cerium bismuth nitride (Ce2BiN2) in I4/mmm by r²SCAN → enthalpy of formation -1.48 eV atom⁻¹
Ca-Tl-Pb compound CaTl2Pb in P4/mmm by r²SCAN → mean atomic volume 28.7 Å³/atom
magnesium indium arsenide (Mg3In2As4) in P-42m by rev-vdW-DF2 → enthalpy of formation -0.35 eV atom⁻¹
thorium copper tin hydride (ThCuSnH) in P3m1 by r²SCAN → magnetization M 0.00 μ_B/atom